Calculated properties

| Formula | Symmetry | Functional | Result |
|---|---|---|---|
| La3 Te1 | Pnma | DFT (r2SCAN) | mass per unit volume 6.59 g/cm³; cohesive energy per atom 4.41 eV atom⁻¹; density of states at the Fermi level 1.18 per eV per atom |
| Sc2Cu17 | P63/mmc | DFT (r2SCAN) | mass per unit volume 7.95 g/cm³; ΔE vs. competing phases 37 meV/atom; cohesive energy per atom 3.98 eV atom⁻¹; density of states at the Fermi level 0.45 per eV per atom |